Computed values

formula & space group & system & functional & remark & result \\
\hline
CaPb3 & Pm-3m & r2SCAN structure & LAK & the lattice has imaginary phonons at 295 K in one or more functionals & resistivity–mean free path product, constant-λ approximation 24.3 ×10⁻¹⁶ Ω m² \\
reaction CHCHCHCHCCH* + O* → CHCCHCHCCH* + OH* on the Mo(111) surface & - & - & r²SCAN+rVV10//rev-vdW-DF2 & the same calculation in rev-vdW-DF2 missed its lab check & reaction barrier referenced to the separately adsorbed reactants 1.35 eV \\
Pt$_{5}$CdAs & P4/mmm & DFT-r2SCAN optimised crystal structure & r²SCAN + Boltzmann transport with a constant relaxation time & this method missed its lab check on Hall coefficients for a constant mean free path & ordinary Hall coefficient R$_{0}$ at 295 K in a weak field parallel to a (negative for electron-like carriers) 2.90 ×10⁻¹⁰ m³/C; weak-field ordinary Hall constant at 295 K for a c-axis field (positive if hole-like) 1.33 ×10⁻¹⁰ m³/C; ordinary Hall coefficient R$_{0}$ in the weak-field limit at 295 K, averaged over directions (negative for electron-like carriers) 2.38 ×10⁻¹⁰ m³/C \\
diamond cubic silicon & Fd$\bar{3}$m & B–Pt defect pair (BSi–PtSi), charge 0, spin 1/2, about C3v symmetry, nucleus: Si with 4 Si at 2.36 to 2.37 Å, 5.77 Å from the atom with the most spin, mean of 3 alike & DD-PBE0 on HSE06 geometries & the isotropic part lacks core polarization & ²⁹Si Fermi contact term -5.31 MHz; anisotropic ²⁹Si hyperfine constant b (A∥ = a + 2b) -1.40 MHz \\
substitutional F at the O site in a-InGaZnO with In:Ga:Zn = 1:3:2 & - & at an O site with original bond lengths of 1.86 and 1.89 Å (Ga–O) and 2.19 Å (In–O) & HSE06 (relaxed in HSE06) & a learned potential made the glass; not checked against measurements; one site in one model; includes a lasting rearrangement of the glass & (1+/1-) CTL below the CBM -0.22 eV \\
O vacancy with added F near the amorphous SiO$_{2}$/amorphous InGaZnO$_{4}$ interface (model 2) & - & z = 0.4 Å into amorphous SiO$_{2}$, with z = 0 at interface 1 & HSE & one site in one model; includes a wider rearrangement of the stack; not checked against measurements & E$_{B}$, positive when bound, relative to interstitial F 5.4 Å deep in amorphous SiO$_{2}$, E$_{F}$ = E$_{VBM}$ of amorphous InGaZnO$_{4}$ 3.68 eV; binding energy versus interstitial F 5.4 Å into amorphous SiO$_{2}$, positive if bound, E$_{F}$ at the center of the a-InGaZnO$_{4}$ band gap 5.00 eV; F binding energy relative to interstitial F 5.4 Å into a-SiO$_{2}$, positive if bound, E$_{F}$ at the CBM of a-InGaZnO$_{4}$ 3.50 eV \\
Cu$_{2}$O(100) slab with 5.6 bridge-bonded OH per nm² (native Cu oxide model) & - & bis(ethylcyclopentadienyl)ruthenium adsorbed on a full inhibitor layer of ethanol (bound by EtOH + OH* → C2H5O* + H2O; 5.6 per nm²), less one molecule per cell,, 1.43 nm² slab cell, gas phase at 10 Pa & transition-state theory on r²SCAN+rVV10 & not checked against measurements; with estimated vibrations & lg θ$_{eq}$ for molecular adsorption at 250 °C, with no reactions considered -7.8 \\
In substitutional at the Mo site of freestanding single-layer 2H-MoS$_{2}$ & - & - & HSE & such values missed their lab check & (1-/2-) CTL above the VBM 2.30 eV; (1-/2-) CTL below the CBM -0.08 eV; Fermi-level position of the -1/-2 charge-state transition, with the vacuum level as zero -4.08 eV \\
gas-phase dissociation TiCl3(OMe) → TiCl3 + OCH3 & - & - & ωB97M-V//ωB97X-D3(BJ) & not checked against measurements; unsure, as CCSD(T) disagrees & bond cleavage energy at 0 K 3.81 eV \\
rhodium (Rh) & Fm$\bar{3}$m & Li replacing Rh at the coherent twin interface with (111) twin plane & RPBE on r²SCAN geometries & not checked against measurements & E$_{seg}$ at the site nearest the fault plane, negative for binding -0.115 eV \\
clean β-Si$_{3}$N$_{4}$(10$\bar{1}$0) surface & - & Al atom (in CH3Al; bonded to C, and to 3 N of the surface) of reacted AlMe2Cl (split into CH3Al (on N), CH3 (on Si) and Cl (on Si)), coverage 0.76 × 10¹⁴ cm⁻² & HSE06 ΔSCF on r²SCAN+rVV10 geometries & not checked against measurements; other products may be lower & chemical shift of the aluminum 2p3/2 binding energy relative to aluminum bound to 2 C and Cl in vapour-phase dimethylaluminium chloride -0.88 eV \\
Si$_{2}$N$_{2}$O glass & - & one H2 molecule, guest in the most stable position of one cell, its centre 2.73 Å from the nearest atom of the empty glass, nearest guest–host pair H–O at 2.57 Å & PBE0-D3(BJ) on r²SCAN+rVV10 geometries & not checked against measurements; a learned potential made the glass & solution energy E$_{sol}$ (gas-phase reference, negative = bound) -0.14 eV \\